First-principles data

compound; system; method; remark; result
unsupported 5-cation-layer ZrO₂ (111) slab cleaved from the monoclinic P21/c phase; at +1.5% biaxial strain, bare; r2SCAN+rVV10; "the same calculation in HSE06 missed its lab check; the k-mesh can miss a band edge"; IP (bulk VBM, average of both sides) 7.08 eV
free-standing (001) slab of tetragonal (P42/nmc) HfO₂ with 6 cation layers; indexed on a 3.6 × 3.6 × 5.2 Å cell, with 1 HCl taken up on each face per 25 Å² cell; one-shot HSE06 on r2SCAN+rVV10 orbitals and geometries; "not checked against measurements; the film left that phase as it relaxed, and what it became depends on the search; sensitive to the arrangement of H; the k-mesh can miss a band edge"; "ionisation energy on the higher-vacuum-level side 8.61 eV; ionisation energy on the lower-vacuum-level side 8.38 eV; E_vac − E_CBM at the surface with the higher vacuum level 3.35 eV; electron affinity of the surface with the lower vacuum level 3.12 eV; theoretical band gap (counting any surface states) 5.26 eV"